Simulation summary

Calculations on a surface Ir atom (bonded to 9 Ir, and to C of the adsorbate; 0.1 Å above the adsorbate-free surface's top heavy atom; one of 2 alike) beside reacted InMe3 (split into CH3In (on Ir) and 2 × CH3 (on Ir)) on clean (111) surface of iridium (coverage 0.98 per nm²) with r²SCAN+rVV10 (remark: other products may be lower) yield a minimum bond distance r_min(Ir–Ir) of 2.71 Å, a maximum Ir–Ir bond length of 2.78 Å and an iridium–carbon bond distance to the adsorbate of 2.12 Å.